DFT results

We ran ωB97X-D3(BJ) on gaseous Sc(allyl)3 (name: tris(allyl)scandium) and found that its shortest Sc–C bond length (central atom to ligand) is 2.337 Å, its largest Sc–C separation between centre and ligand is 2.442 Å, its smallest allyl-Sc-allyl angle is 109 degrees and its largest allyl-Sc-allyl angle is 129 degrees.